DFT results

Task: estimate the PBE result for tetragonal FeO₆Ta₂ (P4₂/mnm).
Answer: magnetic moment 0.44 Bohr magnetons per atom